{"formula": "rhombohedral Mg4Pd3", "sg": "R-3", "xc": "hybrid DFT (HSE06)", "remark": "doubtful", "electronic DOS in a window of about ±0.4 eV centered on the Fermi energy [states/eV per atom]": 0.330}
{"formula": "CaAg2Zn2", "sg": "I4/mmm", "xc": "hybrid DFT (HSE06)", "electronic DOS in a window of about ±0.4 eV centered on the Fermi energy [states/eV per atom]": 0.367}
{"formula": "trigonal AgCu2In2Ni", "sg": "P3m1", "case": "Pd incorporated on the Ag sublattice (Pd_{Ag}), 1 in every 6 substituted", "xc": "HSEsol", "electronic DOS in a window of about ±0.4 eV centered on the Fermi energy [states/eV per atom]": 0.248}
{"formula": "tetragonal Al3Mn", "sg": "P4_2/mnm", "xc": "DFT (PBEsol)", "electronic DOS in a window of about ±0.4 eV centered on the Fermi energy [states/eV per atom]": 0.390, "spin polarization near EF [%]": 28.20, "Hill-averaged shear modulus GH [GPa]": 70.37, "Young's modulus (Voigt–Reuss–Hill average) [GPa]": 174.0, "single-crystal elastic constant C11 [GPa]": 196.3, "single-crystal elastic constant C12 [GPa]": 63.91}